Computed values

We ran AM05 on triclinic Ag$_2$InGaSeTe$_3$ [P1, no. 1] and found that its energy of mixing from Ag2Ga2SeTe3 and Ag2In2SeTe3 in the C2 structure is 1.006 meV/atom.